{"compound": "BaCuSnSb", "space_group": "Cmcm", "method": "HSE06", "computed band gap [eV]": 0.0}